First-principles data

r2SCAN+rVV10 predicts that the reaction H2Se(g) → SeH* + H* (dissociative adsorption; SeH goes to the In atom and H to the As atom) at two bonded surface atoms (bare In and bare As) on clean (110)-oriented InAs surface (1.57 nm² supercell) has a TS distance between the Se and In atoms that become bonded of 2.72 Å, a TS distance between the H and As atoms that become bonded of 1.72 Å, a R(Se-H) in the transition-state geometry, bond broken of 1.95 Å and a lower bound on the imaginary frequency of the transition state of 648 cm⁻¹.